DFT results

At the DFT (PBEsol) level, the YNi₂P₂ (100) surface [I4/mmm, No. 139] (3.8 Å thin film) shows a mean distance to the nearest neighbour of 2.298 Å, a distance between the film's outermost nuclei of 2.167 Å and a shortest distance between two atoms of 2.192 Å. At the DFT (PBEsol) level, the (100) surface of γ''-NbNi3 [I4/mmm] (5.4 Å film) shows a mean distance to the nearest neighbour of 2.474 Å, a distance between the film's outermost nuclei of 3.618 Å and a shortest distance between two atoms of 2.449 Å. At the DFT (PBE) level, the In₄AlP₅ (11-20) surface [R3m, No. 160] (8.3 Å thin film) shows a mean distance to the nearest neighbour of 2.494 Å, a distance between the film's outermost nuclei of 6.870 Å and a shortest distance between two atoms of 2.339 Å. According to rev-vdW-DF2, a nanosheet of GeBiSbTe₄ [R3m, No. 160] (2-layer-thick film) has a mean distance to the nearest neighbour of 3.005 Å, a height between the outermost atoms of 25.18 Å and a mean spacing of the layers of 14.00 Å. At the DFT (PBEsol) level, a (11-20) thin film of vanadium(III) nitride (thickness ~8 Å, Ti replacing the outermost V atoms) shows a mean distance to the nearest neighbour of 2.002 Å, a height between the outermost atoms of 6.832 Å and a distance from a replaced site to the nearest atom of the rest of the film of 1.948 Å. According to DFT (PBEsol), the Ni₃Sn (0001) surface [P6₃/mmc, No. 194] (6.3 Å thin film) has a mean distance to the nearest neighbour of 2.526 Å, a distance between the film's outermost nuclei of 4.503 Å and a shortest distance between two atoms of 2.502 Å. At the DFT (PBEsol) level, the In₂GaPAs₂ (11-20) surface [P3m1, No. 156] (8.3 Å thin film) shows a mean distance to the nearest neighbour of 2.488 Å, a distance between the film's outermost nuclei of 7.053 Å and a shortest distance between two atoms of 2.434 Å. At the DFT (PBEsol) level, the (11-20) surface of AgBiS2 [R-3m] (8.3 Å film) shows a mean distance to the nearest neighbour of 2.391 Å, a distance between the film's outermost nuclei of 6.015 Å and a shortest distance between two atoms of 2.321 Å. According to DFT (PBE), the La₂ScAlO₆ (11-20) surface [R-3, No. 148] (5.6 Å thin film) has a mean distance to the nearest neighbour of 1.993 Å, a distance between the film's outermost nuclei of 4.817 Å and a shortest distance between two atoms of 1.844 Å. At the DFT (PBEsol) level, the HfZr₄N₅ (010) surface [Immm, No. 71] (4.5 Å thin film) shows a mean distance to the nearest neighbour of 2.206 Å, a distance between the film's outermost nuclei of 2.378 Å and a shortest distance between two atoms of 2.142 Å. According to DFT (PBEsol), the (100) surface of RbAuS [Cmcm] (13.2 Å film) has a mean distance to the nearest neighbour of 2.636 Å, a distance between the film's outermost nuclei of 9.997 Å and a shortest distance between two atoms of 2.302 Å. According to PBE+D3(BJ), a nanosheet of TaMoSe₄ [Cm, No. 8] (2-layer-thick film) has a mean distance to the nearest neighbour of 2.554 Å, a height between the outermost atoms of 9.623 Å and a mean spacing of the layers of 6.244 Å. According to DFT (PBEsol), the Y₂ScAlN₄ (11-20) surface [R3m, No. 160] (6.5 Å thin film) has a mean distance to the nearest neighbour of 2.059 Å, a distance between the film's outermost nuclei of 5.168 Å and a shortest distance between two atoms of 1.873 Å. According to DFT (PBE), the ScCoSi (010) surface [Pnma, No. 62] (4.0 Å thin film) has a mean distance to the nearest neighbour of 2.316 Å, a distance between the film's outermost nuclei of 2.244 Å and a shortest distance between two atoms of 2.230 Å. According to DFT (PBEsol), the titanium (001) surface [Fm-3m, No. 225] (4.1 Å thin film) has a mean distance to the nearest neighbour of 2.692 Å, a distance between the film's outermost nuclei of 1.770 Å and a shortest distance between two atoms of 2.692 Å. According to DFT (PBEsol), the B2 iron rhodium (110) surface [Pm-3m, No. 221] (8.4 Å thin film) has a mean distance to the nearest neighbour of 2.529 Å, a distance between the film's outermost nuclei of 6.396 Å and a shortest distance between two atoms of 2.486 Å. According to DFT (PBEsol), the NiFe (001) surface [C2/m, No. 12] (8.5 Å thin film) has a mean distance to the nearest neighbour of 2.378 Å, a distance between the film's outermost nuclei of 7.136 Å and a shortest distance between two atoms of 2.365 Å. At the DFT (LDA) level, the lanthanum aluminum germanide (110) surface [I4₁md, No. 109] (4.5 Å thin film) shows a mean distance to the nearest neighbour of 2.648 Å, a distance between the film's outermost nuclei of 3.130 Å and a shortest distance between two atoms of 2.445 Å. According to PBE+D3(BJ), a nanosheet of Ti₂N₂FBr [Pmm2, No. 25] (2-layer-thick film) has a mean distance to the nearest neighbour of 2.103 Å, a height between the outermost atoms of 12.05 Å and a mean spacing of the layers of 7.142 Å. At the DFT (PBE) level, the tin difluoride (001) surface [P4₁2₁2, No. 92] (15.0 Å thin film) shows a mean distance to the nearest neighbour of 2.129 Å, a distance between the film's outermost nuclei of 12.22 Å and a shortest distance between two atoms of 2.087 Å. At the DFT (PBE) level, the (100) surface of Co3NiCu2 [C2/m] (6.2 Å film) shows a mean distance to the nearest neighbour of 2.465 Å, a distance between the film's outermost nuclei of 4.239 Å and a shortest distance between two atoms of 2.439 Å. According to DFT (PBEsol), the (100) surface of CuSnO2 [P4/nmm] (7.6 Å film) has a mean distance to the nearest neighbour of 2.014 Å, a distance between the film's outermost nuclei of 5.966 Å and a shortest distance between two atoms of 1.861 Å. At the DFT (r2SCAN) level, the cubic dirubidium selenide (110) surface (23.0 Å thin film) shows a mean distance to the nearest neighbour of 3.447 Å, a distance between the film's outermost nuclei of 19.99 Å and a shortest distance between two atoms of 3.389 Å. At the DFT (PBEsol) level, the TaMoN₂ (10-10) surface [P-3m1, No. 164] (9.9 Å thin film) shows a mean distance to the nearest neighbour of 2.130 Å, a distance between the film's outermost nuclei of 8.714 Å and a shortest distance between two atoms of 2.087 Å.